Simulation summary

P4$_2$/nmc HfO$_2$(001)/Fdd2 Ag$_2$O$_3$(010) interface by r2SCAN+rVV10 -> work of separation 1.79 J/m², shortest distance across 1.98 Å, interface dipole 0.46 eV
Al(111) on B-ended ZrB2(0001) (aluminium diboride structure) by r2SCAN+rVV10 -> work of separation 3.58 J/m², work of adhesion (at most twice the metal's surface energy) 2.06 J/m², contact angle 0 degrees, spacing 1.99 Å
R-3m GeSb$_2$Te$_4$(0001)/R-3m Bi$_4$Te$_3$(10-14) interface by r2SCAN+rVV10 -> work of separation 0.33 J/m², shortest distance across 3.20 Å, interface dipole 0.41 eV
P-6m2 WC(10-10)/Pm-3m TlBr(110) interface by r2SCAN+rVV10 (remark: this method failed a lab check: work of separation) -> work of separation 0.48 J/m²